Computed values

crystal; space group; method; formation energy [eV per atom]
OsN2; Pnnm; DFT (PBE); 0.55
KZn₄Sb₃O₁₂; R3; DFT (PBE); -1.46